DFT results

According to the learned potential PET-OMATPES, at its own relaxed structure and not DFT's, KCo₄Ga₈ (space group P4/mmm) has a volume, as a learned potential alone relaxes it of 20.69 Å³ per atom, a formation energy, as a learned potential alone relaxes it of 0.022 eV per atom and an energy above rivals, as a learned potential alone relaxes it of 249 meV per atom.